DFT results

| Crystal | Symmetry | System | Functional | Remark | Result |
|---|---|---|---|---|---|
| gas-phase dissociative electron attachment e⁻ + TiCp(OMe) → TiCp⁻ + OCH3 | - | - | ωB97M-V//ωB97X-D3(BJ) | not checked against measurements; a ground state's spin is unsure | thermochemical threshold at 0 K 4.45 eV |
| Nb (columbium) | Im3̄m, no. 229 | substitutional Mn (Nb site) at the 1/2⟨111⟩ dislocation of edge character, Burgers vector 1/2⟨111⟩, line along ⟨112⟩, glide plane (110), one defect per 8.0 Å of line | GGA-PBEsol | the same calculation in r2SCAN missed its lab check in other metals | defect–dislocation interaction energy, with attraction counted as positive 0.65 eV |
| the aqueous cleavage of the Si-N bond of SiCl(OH)2-NHSiH3 (a cluster model of nitride with leftover Cl) by OH⁻ | - | 3 further explicit waters, etchant at 1 mol/L, associative path | r2SCAN-D4/SMD//B3LYP-D4 | this method missed its lab check; the change with temperature is unreliable; a lower path may exist; ωB97M-V's Si-N barriers are far below those from measured etch rates | common logarithm of the transition-state theory (TST) rate per bond per second in 1 molar etchant at 80 °C 3.5 |
| HCN adsorbed on Sc/Si-terminated ScSi(010) (axes c < a < b) | - | - | detailed balance with unit sticking on optB88-vdW//rev-vdW-DF2 | the same calculation in rev-vdW-DF2 missed its lab check on binding energies | log10 of the thermal desorption rate constant k_des in s⁻¹ at 200 °C -3.0; log10 of the thermal desorption rate constant k_des in s⁻¹ at 300 °C 0.3; log10 of the thermal desorption rate constant k_des in s⁻¹ at 400 °C 2.7 |
| gas-phase reaction Mo(CO)5 + Si(OH)(CH3)(OSiH3)2 → MoH(OSi(CH3)(OSiH3)2)(CO)5 | - | second reactant: a molecular model of a silanol beside a methyl; surface modeled: a low-k organosilicate | ωB97X-D3(BJ) | - | Mo partial charge in the first reactant (Hirshfeld scheme) 0.27 e; second reactant's reacting H–O bond length 0.96 angstrom; Mayer's bond order for the reacting hydrogen-oxygen bond in the second-listed reactant 0.93 |
| Co substituting for one Ir atom 4.6 Å beneath the stepped Ir(211) surface | - | - | rev-vdW-DF2 | this method missed its lab check on pure metals | substitution energy E_sub (Co from FM bulk Co, Ir to bulk Ir) 0.22 eV |
| amorphous Al2O3 with 7.2 OH per nm² | - | bis(ethylcyclopentadienyl)ruthenium adsorbed on a full inhibitor layer of aniline (bound by aniline + OH* → C6H6N* + H2O; 4.5 per nm²), less one molecule per cell,, 1.11 nm² cell | transition-state theory on ωB97M-V//r2SCAN+rVV10 | not checked against measurements; crowded by its periodic images; one patch of a glass that a learned potential made; the slab has a lower form; with estimated vibrations | Arrhenius activation energy E_a,des for desorption of the intact molecule, T = 250 °C 0.73 eV; base-10 logarithm of the rate constant for desorption of the intact molecule in s⁻¹ at 150 °C 9.6; base-10 logarithm of the rate constant for desorption of the intact molecule in s⁻¹ at 250 °C 11.2; base-10 logarithm of the rate constant for desorption of the intact molecule in s⁻¹ at 350 °C 12.4 |
| a free-standing (010) film of 6 cation layers cut from monoclinic (P21/c) ZrO2 | - | with 1 HCl taken up on each face per 27 Å² cell | HSE06 on r2SCAN+rVV10 geometries | not checked against measurements; sensitive to the arrangement of H; the k-mesh can miss a band edge | energy from the valence band maximum to the vacuum level (average of both surfaces) 8.69 eV; mean electron affinity of the two faces 3.73 eV; calculated band gap (counting any surface states) 4.96 eV |
| orthorhombic antipolar Hf₀.₅Zr₀.₅O₂ (space group No. 61, Pbca) containing tellurium on 12.5% of its cation sites | - | stress-free, one quasi-random Hf14Zr14Te4O64 cell | r2SCAN+rVV10 | - | cell volume normalized per cation site 34.02 Å^3 |
| the gas-phase dissociation GeCl3(NH2) → GeCl3 + NH2 | - | - | ωB97M-V//ωB97X-D3(BJ) | not checked against measurements | D_0 3.54 eV |
| (1̄11)-oriented β-ZrF₄ surface | - | ligand transfer F* + Si(CH3)4 → CH3* + SiF(CH3)3, which hands CH3 to a top Zr atom (originally bonded to 6 F), 1.80 nm² cell | HSE06-D3(BJ)//r2SCAN+rVV10 | not checked against measurements | reactant adsorption energy before reaction (negative means binding) -0.55 eV; ΔE_r from isolated reactants to desorbed products 0.82 eV; final-state energy before desorption, relative to the separated reactants -0.01 eV; energy of the desorbed gaseous product relative to its adsorbed state 0.83 eV |
| interstitial N₂ in amorphous In-Ga-O (In:Ga = 3:1) | - | mean over sites beside voids, Fermi level at the conduction band minimum, against N2 gas | r2SCAN meta-GGA | a learned potential made the glass; not checked against measurements; without dispersion | ΔE_f (charge 0) 1.35 eV |
| the reaction 2 Co(acac)2(g) + 9 Al(N(CH3)2)3(g) → Co2Al9(s) + 4 CH3CHCH2(g) + 19 CH3NCH2(g) + 4 C2H4(g) + 8 HCN(g) + 8 CO(g) + 47/2 H2(g) | - | acac: acetylacetonate | rev-vdW-DF2 | this method missed its lab check, putting depositions too far uphill | reaction energy (electronic) 56.27 eV; ΔG at 200 °C with each gas at 1 bar 8.89 eV; ΔG at 300 °C with each gas at 1 bar 0.68 eV; ΔG at 400 °C with each gas at 1 bar -7.57 eV |
| rhombohedral diantimony tritelluride | - | Sn dopant on a Sb site | DD-RSH-CAM | this method missed its lab check | maximum stable charge state, q_max 0.00 e; lowest charge state that is stable -1 e |
| isolated neutral Si–In atom pair | - | lowest electronic state found, the interaction energy over the bare nuclei's repulsion | scalar-relativistic r2SCAN | not checked against measurements | Coulomb screening factor for atoms 0.25 Å apart 0.188; Coulomb screening factor for atoms 0.3 Å apart 0.150; Coulomb screening factor for atoms 0.35 Å apart 0.122; Coulomb screening factor for atoms 0.4 Å apart 0.0980; Coulomb screening factor for atoms 0.45 Å apart 0.0792; Coulomb screening factor for atoms 0.5 Å apart 0.0649 |
| surface dissociation step HfHCl* + * → HfCl* + H* on Hf/N-terminated HfN(100) | - | - | harmonic transition-state theory on r2SCAN+rVV10//rev-vdW-DF2 | the same calculation in rev-vdW-DF2 missed its lab check on barriers; the program warned about an electronic state | log10 k_b (s⁻¹ per site, unit coverages) at 300 °C 8.9 |
| Li₂IrIn | F4̄3m, no. 216 | - | r2SCAN + Boltzmann transport | this method missed its lab check | carrier mean free path of the electrons at 295 K, as the ρλ product over the electron-phonon resistivity 15.2 nm; electronic mean free path at 295 K, weighted by contribution to the current 16.3 nm |
| amorphous In-Ga-Zn oxide (In:Ga:Zn = 3:1:1) | - | O atom (bonded to 2 In, 1 Ga and 1 Zn at 1.91 to 2.32 Å), defect-free, quenched sample 1 | r2SCAN with semicore states | such values missed their lab check; a learned potential made the glass | ¹⁷O quadrupolar coupling constant C_Q 2.68 MHz |
| the gas-phase oxidative addition Ru(CH2CHCHCH2)(CO)2 + HCl → RuH(CH2CHCHCH2)Cl(CO)2 | - | - | ωB97X-D3(BJ) | - | S(TS) − S(separated reactants) at 298 K and 1 bar on the singlet spin surface -147.9 J/(mol K); vibrational zero-point component of Δ‡H on the singlet PES referenced to the separated reactants 1.5 kJ mol⁻¹ |
| ordered Hf₀.₅Zr₀.₅O₂ | Pc, no. 7 | Cu dopant on a Hf site, net spin 3 μB at charge 0 and 2 μB at charge -1 | HSE06 hybrid DFT | the same atoms are lower as another defect; the spin is unsure | total mass-weighted distortion ΔQ (0/-1) 3.25 amu^½ Å; maximum atomic displacement between charge states 0 and -1 0.21 angstrom |
| Re impurity at the Σ9 (221)[11̄0] symmetric tilt grain boundary in body-centered cubic Mo | - | substituting for Mo 2.7 Å from the boundary plane, one solute atom per 0.89 nm² | r2SCAN meta-GGA | this method missed its lab check | segregation energy from substitutional solution in bulk molybdenum (negative when the solute is bound) -0.11 eV |
| interstitial Cl in amorphous In-Ga-Zn oxide (In:Ga:Zn = 1:4:1) | - | at a site where it rests at charge -1 as a chloride ion, with Cl bonded to Ga at 2.37 Å, Ga at 2.40 Å, In at 2.93 Å, Fermi level at the conduction band minimum, against ½Cl2 | r2SCAN meta-GGA | a learned potential made the glass; not checked against measurements; one site in one model; includes a lasting rearrangement of the glass | ΔE_f (charge -1) -0.26 eV |
| polar orthorhombic (Pca21) HfO2 with Mg on 6.25% of the cation sites and Ta on 12.5% of the cation sites | - | stress-free, one quasi-random Hf26Ta4Mg2O64 cell | r2SCAN+rVV10 | - | Q_Bader(Ta), mean 3.03 e; Q_Bader(Hf), mean 2.73 e; Q_Bader(Mg), mean 1.78 e; Q_Bader(O), mean -1.35 e |
| t-phase HfO₂ (space group P42/nmc) with 12.5 cation% Gd and 12.5 cation% Nb | - | stress-free, one quasi-random Hf24Gd4Nb4O64 cell | GGA-PBEsol | not checked against measurements; 4f levels left out | calculated band gap (counting any defect levels) 3.24 eV |